Simulation summary

1. GeSb4S7 (space group P-3m1, trigonal), under biaxial strain of +0.75% in the (0001) plane: EV93 (remark: doubtful) m_h* (harmonic average over directions) 0.551 m0
2. ordered PbS0.5Te0.5 (space group R3m, rhombohedral), +1% biaxial strain in (0001), no Poisson relaxation: DFT-PBEsol (remark: doubtful) m_h* (harmonic average over directions) 0.129 m0